Sn_1 on monolayer WSe2 / r2SCAN+rVV10 / minimum adatom–Se distance at the TS of the lowest-barrier hop: 2.91 Å / saddle-point height over the outermost atom of the clean surface, lowest-energy hopping path: 2.42 Å / q_Bader(TS), lowest-barrier hop: 0.35 e / magnitude of the adatom's Hirshfeld spin moment at the transition state of the lowest-barrier hop: 1.17 Bohr magnetons